DFT results

Formula  Symmetry  System  Functional  Remark  Result
Zn<sub>3</sub>PBi  Pmm2  under biaxial strain of +2.4% in the (001) plane  revTPSS  -  density of states within about 0.2 eV of the Fermi level 0.225 states/eV per atom; mean in-plane stress, positive in tension 1.098 GPa
Sc4Mn7Al  P-3m1  -3% uniaxial strain along [11-20], other dimensions held  LDA  -  density of states within about 0.4 eV of the Fermi level 1.084 states/eV per atom
LaMnGe2O7  Cmme  -  PBE+U  -  volume 13 Å³ per atom
In<sub>5</sub>PAs<sub>4</sub>  I-4m2  under uniaxial strain of +3% in the [110] direction, other dimensions fixed  r2SCAN  -  energy relative to the unstrained cell 6.517 meV/atom; uniaxial stress, positive in tension 2.485 GPa
PbSiC<sub>2</sub>  Pmm2  -  rev-vdW-DF2  -  density of states within about 0.2 eV of the Fermi level 0.306 states/eV per atom; mean Fermi velocity 7.938 10⁵ m/s
Ti<sub>2</sub>TaVC<sub>4</sub>  C2/m  under biaxial strain of -4.5% in the (001) plane  PBEsol  -  density of states within about 0.2 eV of the Fermi level 0.348 states/eV per atom; energy relative to the unstrained cell 94.69 meV/atom; mean in-plane stress, positive in tension -35.56 GPa
CoNi<sub>3</sub>Si<sub>4</sub>  R3  under biaxial strain of +3% in the (0001) plane, other dimensions fixed  PBE  -  calculated band gap 0.0 eV
CaBaSn<sub>2</sub>O<sub>6</sub>  P4/mmm  -  PBE  -  shear modulus (Hill average) 81.04 GPa; Young's modulus (Hill average) 203.8 GPa; elastic constant C11 261.8 GPa; elastic constant C12 83.84 GPa; elastic constant C13 75.08 GPa
PtAg3Sn4  P2/m  -  vdW-DF2  -  density of states within about 0.2 eV of the Fermi level 0.487 states/eV per atom
Hf<sub>2</sub>TiNb<sub>2</sub>N<sub>5</sub>  Immm  under biaxial strain of +0.75% in the (010) plane  PBEsol  -  longest distance from Ti to its first shell of neighbours 2.192 Å; strain normal to the (010) plane -0.246 %
SnSi2O6  C222  -  PBEsol  -  volume 16 Å³ per atom
Sb2O3  -  sheet  PBE0@PBE  -  electron affinity 2.0 eV
ScIrSb  P-62m  -  PET-MAD-S 1.6 (machine-learned potential)  -  bulk modulus 135 GPa
Al<sub>3</sub>PAs<sub>2</sub>  P3m1  -  PET-OMAD-S (machine-learned potential)  without LO-TO splitting  highest zone-center phonon 423 cm⁻¹
K2Hg3Ge2S8  C2  +3% uniaxial strain along [100]  CHGNet 0.3.0 (machine-learned potential)  -  energy relative to the unstrained cell 0.704 meV/atom; uniaxial stress, positive in tension 0.293 GPa
Cs<sub>2</sub>SiS<sub>4</sub>  C2/m  -  PBE  -  volume 34 Å³ per atom